First-principles data

[r²SCAN] Cu0.59Zr0.41 metallic glass (remark: a learned potential made the glass): density = 7.612 g/cm³, mean coordination = 12.07, mean bond length = 2.841 Å, formation energy = -0.060 eV/atom
[r²SCAN+rVV10] amorphous Si62Al38 oxide (remark: a learned potential made the glass): density = 2.330 g/cm³, Young's modulus = 74.213 GPa, mean coordination of the cations = 4.059, mean bond length = 1.673 Å, formation energy = -3.010 eV/atom